{"formula": "KBeSb", "sg": "P6_3/mmc", "xc": "GGA-PBEsol", "hole mass (harmonic mean over directions) [m_e]": 0.277, "shear modulus (Hill average) [GPa]": 24.64, "Young's modulus (Hill average) [GPa]": 59.28, "Poisson's ratio (Hill average)": 0.203, "longitudinal speed of sound in a polycrystal [km/s]": 4.365}
{"formula": "Cd2SeS", "sg": "Pmn2_1", "case": "+1% (001) biaxial strain", "xc": "GGA-PBE", "remark": "doubtful", "hole mass (harmonic mean over directions) [m_e]": 0.217}
{"formula": "Sn2GeSiO8", "sg": "Cmm2", "xc": "GGA-PBEsol", "hole mass (harmonic mean over directions) [m_e]": 1.462}
{"formula": "karrooite (MgTi2O5)", "sg": "Cmcm", "xc": "SCAN", "hole mass (harmonic mean over directions) [m_e]": 1.072}
{"formula": "Sr2GaNbN4", "sg": "P4mm", "xc": "GGA-PBE", "hole mass (harmonic mean over directions) [m_e]": 0.730}
{"formula": "GeHfO4", "sg": "P2_1/c", "xc": "r²SCAN", "hole mass (harmonic mean over directions) [m_e]": 1.912, "shear modulus (Hill average) [GPa]": 119.7, "Young's modulus (Hill average) [GPa]": 306.5, "Poisson's ratio (Hill average)": 0.281, "longitudinal speed of sound in a polycrystal [km/s]": 6.991}
{"formula": "ScInN2", "sg": "P4/mmm", "case": "ε_[001] = +0.75%, uniaxial", "xc": "optB88-vdW", "remark": "doubtful: the gap is so narrow that the bands may be inverted", "hole mass (harmonic mean over directions) [m_e]": 0.534}
{"formula": "TiSnS4", "sg": "P-3m1", "case": "+2.4% biaxial strain in (0001), no Poisson relaxation", "xc": "PBE+D3(BJ)", "hole mass (harmonic mean over directions) [m_e]": 0.671, "energy relative to the unstrained cell [meV/atom]": 10.77, "mean in-plane stress, positive in tension [GPa]": 3.728}